When PdGeSi (space group I4mm) is calculated with hybrid DFT (HSE06), the formation energy per atom is -0.03 eV atom⁻¹.
We ran MACE-MPA-0 (machine-learned potential) on ordered In0.8Ga0.2P0.6As0.4 (space group R3m) and found that its formation energy per atom is -0.24 eV atom⁻¹.
We ran RPA@r2SCAN on InAl3P4 (space group I-42m) and found that its formation energy per atom is -0.69 eV atom⁻¹.
When In6NPSb4 (space group Pmm2) is calculated with DFT (LDA) (remark: doubtful: it includes the strain energy of another functional's geometry), the formation energy per atom is -0.01 eV atom⁻¹.
We ran PET-OMat-S+D3(BJ) (machine-learned potential) on CdHg3Zn4S8 (space group P3m1) and found that its formation energy per atom is -0.56 eV atom⁻¹.
We ran DFT (r2SCAN) on thallium(I) orthophosphate (space group P63) and found that its formation energy per atom is -1.68 eV atom⁻¹.
When ordered Ba0.5Ca0.5I0.25Br1.75 (space group Cm) is calculated with HSE06+D3(BJ), the formation energy per atom is -2.46 eV atom⁻¹.
When Zn2Ca2SiAs (space group P-6m2) is calculated with DFT (r2SCAN), the formation energy per atom is -0.64 eV atom⁻¹.